Simulation summary

[r2SCAN meta-GGA] tetragonal Sr3O2 (No. 139): theoretical density = 4.40 g/cm3, decomposition energy (negative if stable) = 160 meV atom⁻¹, energy of cohesion = 4.43 eV per atom, Fermi-level density of states = 0.06 per eV per atom
[r²SCAN+U+rVV10] tetragonal Pb3TiO4 (No. 130): theoretical density = 7.99 g/cm3, decomposition energy (negative if stable) = 207 meV atom⁻¹, Fermi-level density of states = 0.20 per eV per atom